{"formula": "intermetallic MgScTi4Co6", "sg": "I4/mmm", "case": "at 10 GPa", "xc": "r²SCAN", "magnetic moment [μB/atom]": 0.26}
{"formula": "FeCoF6", "sg": "R-3", "xc": "r²SCAN", "magnetic moment [μB/atom]": 0.12}
{"formula": "intermetallic CrCu3", "sg": "I4/mmm", "xc": "HSE", "magnetic moment [μB/atom]": 0.00}
{"formula": "Sc2Ni9Ga", "sg": "P4/mmm", "case": "+1.2% biaxial strain in the (001) plane", "xc": "HSEsol", "magnetic moment [μB/atom]": 0.20}
{"formula": "intermetallic Cr4Al3", "sg": "I4/mmm", "case": "+0.8% biaxial strain in the (001) plane", "xc": "GGA-PBEsol", "magnetic moment [μB/atom]": 0.11}
{"formula": "wolframite-type manganese tungstate", "xc": "GGA-PBEsol", "magnetic moment [μB/atom]": 0.83}
{"formula": "Fe2Co5Ni5", "sg": "C2/m", "case": "+1% biaxial strain in the (010) plane", "xc": "HSE", "magnetic moment [μB/atom]": 1.66}
{"formula": "copper cadmium tin oxide Cu2CdSnO4", "sg": "Imm2", "xc": "GGA-PBEsol", "remark": "not the ground state", "magnetic moment [μB/atom]": 0.08}
{"formula": "W2V2Se3Te5", "sg": "P3m1", "xc": "optB88-vdW", "magnetic moment [μB/atom]": 0.14}
{"formula": "PdFe2Te4", "sg": "C2/m", "case": "spins parallel", "xc": "GGA-PBEsol", "magnetic moment [μB/atom]": 0.30}
{"formula": "intermetallic Fe2Co5Ni3", "sg": "P3m1", "case": "on the lattice of Ru2Co5Ni3", "xc": "GGA-PBEsol", "magnetic moment [μB/atom]": 1.50}
{"formula": "intermetallic VNi", "sg": "Pm-3m", "xc": "PBEsol+SOC", "magnetic moment [μB/atom]": 0.62}
{"formula": "intermetallic Rh2CoPtAl4", "sg": "R-3m", "case": "-1% biaxial strain in the (0001) plane", "xc": "r²SCAN", "magnetic moment [μB/atom]": 0.20}
{"formula": "intermetallic Nb2WCo5", "sg": "Imm2", "case": "on the lattice of Nb2WMo5", "xc": "r²SCAN", "magnetic moment [μB/atom]": 1.20}
{"formula": "intermetallic Pt3Ni4Cu", "sg": "I4/mmm", "case": "at 15 GPa", "xc": "rVV10", "remark": "doubtful", "magnetic moment [μB/atom]": 0.38}
{"formula": "Co2PdPtNi8", "sg": "C2/m", "xc": "GGA-PBEsol", "magnetic moment [μB/atom]": 0.78}